Simulation summary

compound	symmetry	system	method	remark	result
wurtzite GaN	P63mc	B on Ga's site next to a vacancy of Ga, charge 0, C1 symmetry, local vibrational mode: the 6th highest of 6, mostly of atoms other than the defect's B, in a phonon gap	DFT (r2SCAN)	its lab check passed, but had no case like this; the ground state's spin is unsure	¹¹B→¹⁰B isotope shift of the harmonic frequency for the defect's B atom 1.4 cm-1; Δω_harm (¹⁴N → ¹⁵N at an N site 1.59 Å from the defect B) -6.5 cm-1
wurtzite AlN	P63mc, #186	Ca–H defect pair (Ca_Al–H_i), charge +1, C1 symmetry, local vibrational mode: the highest of 3, mainly a stretch of N-H	DFT (r2SCAN)	-	Δω_harm (H→D at the defect) -903.6 cm-1; harmonic H/D frequency ratio with the defect's H replaced by D 1.371; Δω_harm (¹⁴N → ¹⁵N at an N site 1.02 Å from the defect H) -6.8 cm-1